Calculated properties

lutetium copper oxide LuCu2O4 (space group No. 88) by GGA-PBEsol -> electronic density of states near the Fermi level (within about 0.4 eV) 0.402 states/eV per atom, spin polarization ratio near the Fermi energy 27.36 %, largest single-site spin moment (m_max) 0.227 Bohr magnetons
Ca-Y-Al compound CaY3Al8 (space group No. 160) by rVV10 -> electronic density of states near the Fermi level (within about 0.4 eV) 0.543 states/eV per atom
Ru2CuAl6 (space group C2/c) by HSE -> electronic density of states near the Fermi level (within about 0.4 eV) 0.390 states/eV per atom
mercury indium gallium selenide HgInGa4Se8 (space group No. 111) by optB86b-vdW -> electronic density of states near the Fermi level (within about 0.4 eV) 0.287 states/eV per atom
platinous oxide (space group No. 84) by r²SCAN -> electronic density of states near the Fermi level (within about 0.4 eV) 0.329 states/eV per atom
Tl-2212 (Ba2CaCu2Tl2O8), +0.8% [100] uniaxial strain by WC -> electronic density of states near the Fermi level (within about 0.4 eV) 0.161 states/eV per atom
lanthanum cerium iron germanide LaCe2Fe3Ge9 (space group No. 42), under biaxial strain of +1.5% in the (001) plane by r²SCAN -> electronic density of states near the Fermi level (within about 0.4 eV) 1.217 states/eV per atom, elastic strain energy 5.079 meV/atom, mean in-plane normal stress in the tension-positive convention 2.824 GPa
hafnium tantalum selenide HfTaSe4 (space group No. 164) by r2SCAN+rVV10 -> electronic density of states near the Fermi level (within about 0.4 eV) 0.334 states/eV per atom, G_VRH 27.17 GPa, Hill-averaged Young's modulus 66.06 GPa, single-crystal elastic constant C11 132.5 GPa, single-crystal elastic constant C12 29.78 GPa, single-crystal elastic constant C13 10.24 GPa
Pd8SbP2 (space group No. 12), under biaxial strain of +1.5% in the (100) plane by r²SCAN -> electronic density of states near the Fermi level (within about 0.4 eV) 0.384 states/eV per atom, elastic strain energy 5.264 meV/atom, mean in-plane normal stress in the tension-positive convention 3.501 GPa
Np-Sn compound NpSn3 (space group No. 123), under biaxial strain of +1% in the (100) plane by DFT-LDA -> electronic density of states near the Fermi level (within about 0.4 eV) 1.824 states/eV per atom, largest single-site spin moment (m_max) 3.614 Bohr magnetons [experimental value: unstrained NpSn3 (AuCu3 type, Pm-3m): ordered moment 0.3 μB (for Np, Mössbauer resonance)]
Co-Pt-Ni-Al compound Co2Pt2NiAl (space group No. 12), 120° spin-spiral state by GGA-PBEsol -> electronic density of states near the Fermi level (within about 0.4 eV) 1.464 states/eV per atom, largest single-site spin moment (m_max) 1.035 Bohr magnetons
cobalt nickel tin silicide Co2Ni2SnSi (space group No. 26) by r²SCAN -> electronic density of states near the Fermi level (within about 0.4 eV) 0.516 states/eV per atom, spin polarization ratio near the Fermi energy -26.52 %, largest single-site spin moment (m_max) 1.262 Bohr magnetons
Y8C2BiPb3 (space group Amm2) by DFT-LDA -> electronic density of states near the Fermi level (within about 0.4 eV) 0.475 states/eV per atom
titanium cobalt germanide TiCo6Ge5 (space group No. 65) by r²SCAN -> electronic density of states near the Fermi level (within about 0.4 eV) 0.318 states/eV per atom, spin polarization ratio near the Fermi energy 42.60 %, largest single-site spin moment (m_max) 1.110 Bohr magnetons
ordered Ta1.5Nb0.5Mo (space group No. 139), I4/mmm-ordered, unlike-pair fraction 56% by rSCAN -> electronic density of states near the Fermi level (within about 0.4 eV) 0.972 states/eV per atom
PuSi3 (space group P4/mmm) by DFT-LDA -> electronic density of states near the Fermi level (within about 0.4 eV) 0.997 states/eV per atom, largest single-site spin moment (m_max) 4.227 Bohr magnetons